First-principles data

At the HSE06 ΔSCF on r2SCAN+rVV10 geometries level, a surface Al atom (bonded to 3 O, and to F of the adsorbate; 0.3 Å above the adsorbate-free surface's top heavy atom) beside intact adsorbed SiF4 on bare α-Al2O3(0001) (coverage 0.73 per nm²) (remark: its lab check passed, but had no case like this; partly dissociated, with a bond stretched by over 18%; a bond of the surface opens) shows a XPS chemical shift of Al 2p3/2 from the substrate component of 0.39 eV.